Simulation summary

[r²SCAN] Rh substituting for Ti in amorphous Ti35Al15N50, mean over sites (remark: a learned potential made the glass): q_Bader(Rh) = 0.18 e, Bader atomic volume of Rh = 17.0 Å^3, atomic magnetic moment of Rh = 0.0 μ_B, nearest-neighbor distance of Rh = 2.04 Å